| compound | symmetry | method | remark | net magnetic moment [μB/atom] |
|---|---|---|---|---|
| H2IBrO2 | P-1 | r²SCAN+D4 | - | 0.00 |
| monoclinic Tl4ZrS4 (thallium zirconium sulfide) | Cc, No. 9 | PBE | - | 0.00 |
| tetragonal Cl5Cs6F7V2 | P4/mmm, No. 123 | r²SCAN+U | the magnetic order is undecided | 0.20 |
| tetragonal K4NiGe4 (potassium nickel germanide) | I-4, No. 82 | r2SCAN | - | 0.00 |